crystal & space group & case & method & remark & result \\
\hline
otherwise H-terminated Si(110) & - & band of the umbrella of GeH3 bonded to Ge (one mode per cell) at the reacting site before the step GeH3* → GeH* + H2(g) (at two bonded surface atoms (Ge-GeH3 and Ge-H)), simulation cell of 1.3 nm² & rev-vdW-DF2 & - & harmonic wavenumber 749 cm-1 \\
InGaZnO$_4$ (amorphous, quench rate = 3 K/ps) & - & O atom (bonded to 3 Ga and 1 Zn at 1.85 to 2.18 Å), quenched structure 8, no defects & r2SCAN with semicore states & such values missed their lab check; a learned potential made the glass & quadrupole coupling C_Q of ¹⁷O -2.41 MHz \\
bare Ru(0001) & - & reaction [C4H10O3P]* + MoCl5 → Cl* + [C4H10O3P]MoCl4* at a full inhibitor layer of butylphosphonic acid (bound by BuPO3H2 → PC4H10O3* + ½ H2; 5.7 per nm²), less one molecule per cell,, 1.57 nm² cell & r2SCAN+rVV10 & includes a rearrangement of the surface; the reference layer relaxed to a lower form & reacting Mo-O distance at the transition state 2.51 Å; reacting Mo-Cl distance at the transition state 2.82 Å; reacting Cl-Ru distance at the transition state 3.36 Å; reacting O-Ru distance at the transition state 2.33 Å \\
rs-Al$_{0.67}$Sc$_{0.33}$N with 12.5 cation% B & - & cell and ions relaxed to zero stress, single Al$_{26}$Sc$_{16}$B$_6$N$_{48}$ SQS cell & r2SCAN+rVV10 & - & volume per cation site 18.91 Å³ \\
dissociation of IrS$_2$ into IrS and S in the gas phase & - & - & B2GP-PLYP-D3(BJ)//ωB97X-D3(BJ) & not checked against measurements & bond dissociation energy at 0 K 4.16 eV \\
a-Si$_3$N$_4$ slab terminated by NH$_2$ (4.3 nm⁻²) and NH (4.3 nm⁻²) & - & reaction [C2H3O2]* + WF6 → F* + [C2H3O2]WF5 at a full inhibitor layer of acetic acid (bound by AcOH + NH2* → C2H3O2* + NH3; 4.3 per nm²), less one molecule per cell,, A = 1.16 nm², P = 10 Pa & transition-state theory on optB88-vdW//r2SCAN+rVV10 & not checked against measurements; a higher saddle may lie on the way; an unconfirmed saddle; its edge-sharing tetrahedra may be unusually reactive; one patch of a glass that a learned potential made; the by-product is still bonded; the slab has a lower form; with estimated vibrations & log10 of the net rate per site in s⁻¹, ignoring competing reactions (250 °C) -8.9; log10 of the net rate per site in s⁻¹, ignoring competing reactions (400 °C) -7.0; log10 of the net rate per site in s⁻¹, ignoring competing reactions (550 °C) -5.7 \\
gaseous TiBr3 & - & 10 Pa in N$_2$ carrier gas at 100 Pa & unimolecular rate theory on ωB97M-V//PBE0-D3(BJ) & this method missed its lab check on main-group rates; unsure, as CCSD(T) disagrees & log10 of an upper bound on the total one-step unimolecular decomposition rate in s⁻¹ (100 °C) -33.2; log10 of an upper bound on the total one-step unimolecular decomposition rate in s⁻¹ (200 °C) -23.6; log10 of an upper bound on the total one-step unimolecular decomposition rate in s⁻¹ (300 °C) -17.4; log10 of an upper bound on the total one-step unimolecular decomposition rate in s⁻¹ (400 °C) -13.1 \\
interstitial H near the interface of amorphous Al2O3 on amorphous SiO2 & - & 5.1 Å into the amorphous SiO2 from interface 1, bonded to 1 O at charge +1, bonded to 1 Si at charge -1 & HISS & one site in one model; its depth differs with its charge; the same calculation in HSE06 missed its lab check & effective correlation energy U (charge 0) -2.53 eV \\
C$_2$H$_6$* → C$_2$H$_5$* + H* on Ir(211) & - & - & harmonic transition-state theory on r2SCAN+rVV10//rev-vdW-DF2 & the same calculation in rev-vdW-DF2 missed its lab check on barriers & log10 of the forward rate constant in s⁻¹ (200 °C) 10.8; log10 of the forward rate constant in s⁻¹ (300 °C) 11.0; log10 of the forward rate constant in s⁻¹ (400 °C) 11.3; log10 of the backward rate constant in s⁻¹ (300 °C, per site at unit coverages) 2.8; log10 of the reaction probability per collision from the gas (300 °C) 0.0 \\
gas-phase dissociative attachment (e + As(CF$_3$)$_3$ → CF$_3$⁻ + As(CF$_3$)$_2$) & - & - & B2GP-PLYP-D3(BJ)//ωB97X-D3(BJ) & not checked against measurements & thermochemical threshold energy at 0 K 0.87 eV \\
CH$_3$Br(ads) on Si-terminated MoSi$_2$(112), tetragonal phase & - & - & rev-vdW-DF2 & - & zero-point energy change on adsorption 0.02 eV; net Bader charge on the adsorbate 0.06 e; work function change on adsorption (one adsorbate per 1.24 nm²) -0.49 eV; highest harmonic wavenumber of the adsorbate 3104 cm-1 \\
reaction Mo(cyclo[C(CH2)CHCHCHCHCH])(PhMe)* → Mo(PhMe)* + cyclo[C(CH2)CHCHCHCHCH]* on Mo(110) & - & - & RPBE//rev-vdW-DF2 & the saddle has no imaginary mode on a rigid slab; the barrier may be far too high, as the path may not begin at the reactant's lowest pose & activation barrier from the adsorbed reactant 1.11 eV \\
Rh(CO)$_3$_ads on rhodium (111) & - & - & optB88-vdW//rev-vdW-DF2 & the same calculation in rev-vdW-DF2 missed its lab check & formation energy (against Rh(s), CH4(g), H2O(g) and H2(g)) 3.19 eV \\
a shorted capacitor of tetragonal (P4mm) PbTiO3 (001) between Pt(001) electrodes & - & 17 cation planes thick, ending in TiO2, fcc Pt strained to fit the film, abrupt single-domain model, with Nb in place of all the outermost cations at its top interface, at the bottom electrode & TASK on r2SCAN+rVV10 geometries & the same calculation in r2SCAN+rVV10 missed its lab check; includes any change in the interface's bonding & change in the electron barrier on polarization switching (pointing away from the electrode minus toward it) 0.42 eV \\
Ruddlesden-Popper Sr2TiO4 with 2 Al for Ti and 1 O vacancy in 4 formula units & - & lowest arrangement found, stress-free, space group Cmmm, the ideal Ruddlesden-Popper cell's axes a ≤ b & PBEsol & the same calculation in PBEsol on the r2SCAN+rVV10 structure missed its lab check & optical permittivity along a 4.45; optical permittivity along b 4.44; optical permittivity along c 4.30 \\
gas-phase dissociative ionization e⁻ + InMe2(vinyl) → InMe(vinyl) + CH3⁺ + 2 e⁻ & - & - & B2GP-PLYP-D3(BJ)//ωB97X-D3(BJ) & not checked against measurements & thermochemical threshold energy at 0 K 12.43 eV \\
gallium arsenide & F$\bar{4}$3m, no. 216 & N substituting for As at an intrinsic stacking fault (ISF) on (111), q = 0, with respect to the same defect in the bulk & PBEsol on rescaled r2SCAN geometries (VASP) & not checked against measurements & site energy (0.4 Å from the fault's middle towards the anion face, in hexagonal stacking) 0.021 eV; site energy (2.9 Å from the fault's middle towards the cation face, in hexagonal stacking) 0.017 eV; site energy (3.7 Å from the fault's middle towards the anion face, in cubic stacking) 0.009 eV \\
(101) face of alpha-cristobalite SiO$_2$ carrying 4.9 hydroxyls per square nanometre as single silanols & - & Hf atom (in C3H10HfNO2; bonded to 2 O and N, and to 2 O of the surface) of the adsorbed product of the step O-Hf(NEtMe)2(OH)* + H2O → O-Hf(NEtMe)(OH)2* + HNEtMe (earlier: Hf(NEtMe)4 binds at O-H and loses NEtMe as HNEtMe, then H2O replaces the grafted group's NEtMe with OH, releasing HNEtMe), at a coverage of 0.61/nm² & PBEsol ΔSCF on r2SCAN+rVV10 geometries & not checked against measurements; the product may have lower forms; less sure for a transition metal in a compound & core-level Hf 4f7/2 binding-energy shift (relative to Hf bonded to 4 N in gaseous Hf(NEtMe)4) 1.98 eV \\
gaseous Zr(NH2)(NMe2)2⁻ & - & singlet, anion of: amidobis(dimethylamido)zirconium & B2GP-PLYP-D3(BJ)//ωB97X-D3(BJ) & - & electronic energy of the triplet relative to the singlet 0.70 eV \\
zinc oxide & - & vacancy on the Zn sublattice (V$_\text{Zn}$), charge -1, spin 1/2, about Cs symmetry, nucleus: Zn with 4 O at 1.96 to 1.98 Å, 4.82 Å from the atom with the most spin, mean of 2 alike & DD-PBE0 on HSE06 geometries & - & net spin on the atom (in its Voronoi cell) 0.001 electrons \\
Y–O bond cleavage in YCl$_2$(H$_2$O)-OY(OH)$_2$(H$_2$O) (a cluster model of Y$_2$O$_3$) by H$_3$PO$_4$ in aqueous solution & - & 3 additional explicit H₂O, etchant at 1 mol L⁻¹, path starting with binding of the new group at the metal center & ωB97M-V/SMD//B3LYP-D4 & this method missed its lab check; the metal has fewer neighbors than in many solids, so may react far more easily than its film; the metal may hold too few waters; ωB97M-V's barriers on metals are below measured ones; forms with a further bridge, which can be much lower, were left out & Gibbs energy barrier at 25 °C (largest rise from the reactants or any minimum reached first) 48.2 kJ/mol; log10 of the Eyring rate per bond in s⁻¹ (25 °C, 1 mol/L of etchant) 4.3 \\
wurtzite ZnO with Mg on 8.33% of the cation sites & - & stress-free, one quasi-random Zn44Mg4O48 cell & LDA & not checked against measurements & electromechanical coupling kt² 8.4 % \\
gaseous Mo(NH2)4 & - & name: tetraamidomolybdenum & ωB97X-D3(BJ) & - & zero-point energy 2.805 eV \\
clean (111) surface of copper & - & tetrakis(tert-butoxo)hafnium adsorbed on a full inhibitor layer of acetic acid (bound by AcOH → C2H3O2* + ½ H2; 6.7 per nm²), supercell area of 1.48 nm² & r2SCAN+rVV10 & not checked against measurements & molecular adsorption energy (negative if bound) -0.68 eV \\